Computed values

- Ba2AlO3Br (P4/nmm): evGW0@r²SCAN calculated band gap E$_{g}$ 4.89 eV
- SrPdAuSi2 (I-4m2): HSE06 calculated band gap E$_{g}$ 0.00 eV
- trigonal As2 H2 O6 Zr1 (P$\bar{3}$m1, no. 164), at the lattice parameters of H$_{2}$P$_{2}$ZrO$_{6}$: r²SCANh calculated minimum direct band gap 6.236 eV
- orthorhombic Ag2 As1 S3 (Imm2, no. 44), ε$_{biax}$ = -1.5% in the (100) plane: optB88-vdW strain energy per atom 2.239 meV per atom, half-trace of the in-plane stress tensor (compression negative) -1.027 GPa